EuC2 in I4/mmm, (100) surface, 7.6 Å film; PBEsol; surface energy 1.08 J/m²
CrV$_{8}$ (101) in I4/mmm, film 5.6 angstroms in thickness; PBEsol; surface energy 3.03 J/m²
RhRuSnZn (110) in F-43m, film 8.7 angstroms in thickness; r²SCAN; surface energy 1.71 J/m²
NiAs-type AlP (11-20) in P6$_{3}$/mmc, film 8.9 angstroms in thickness; HSE06 (remark: doubtful: it includes the strain energy of another functional's geometry); surface energy 1.05 J/m²
Cu$_{8}$Fe (001) in I4/mmm, film 5.3 angstroms in thickness; r²SCAN (remark: not the ground state); surface energy 1.76 J/m²
Cu$_{2}$MgPdSc$_{4}$ (11-20) in R-3m, film 11.7 angstroms in thickness; LDA (remark: doubtful: it includes the strain energy of another functional's geometry); surface energy 1.51 J/m²
ordered Sn$_{0.4}$Ge$_{0.6}$Te (010) in Cm, film 6.4 angstroms in thickness; PET-MAD-S 1.6 (machine-learned potential); surface energy 0.41 J/m²
AuCoO2 in R-3m, (11-20) surface, 10.0 Å film; r²SCAN; surface energy 1.36 J/m²
CoGeZr (001) in Pnma, film 7.1 angstroms in thickness; r²SCAN; surface energy 2.52 J/m²
Cr$_{3}$VW$_{2}$ (110) in P4/mmm, film 6.3 angstroms in thickness; PBEsol; surface energy 3.56 J/m²
Cu$_{8}$P (100) in I4/mmm, film 3.8 angstroms in thickness; vdW-DF2 (remark: doubtful: it includes the strain energy of another functional's geometry); surface energy 1.25 J/m²
Cu$_{4}$Ni$_{5}$ (001) in I4/mmm, film 3.5 angstroms in thickness; MACE-MPA-0 (machine-learned potential); surface energy 1.84 J/m²
Au$_{2}$Ti (101) in I4/mmm, film 9.5 angstroms in thickness; PET-OMat-S (machine-learned potential); surface energy 1.73 J/m²
Ba$_{4}$BiOP (100) in I4mm, film 7.7 angstroms in thickness; HISS+SOC (remark: doubtful: it includes the strain energy of another functional's geometry); surface energy 0.58 J/m²
Pd$_{2}$SnTi$_{2}$ (10-11) in R-3m, film 11.1 angstroms in thickness; MS0 (remark: doubtful: it includes the strain energy of another functional's geometry); surface energy 1.80 J/m²
Mg5La4Y in P4/mmm, (110) surface, 11.0 Å film; r²SCAN; surface energy 0.86 J/m²